First-principles data

CaAgPb (space group #187) by DFT (r2SCAN) → bulk modulus 48 GPa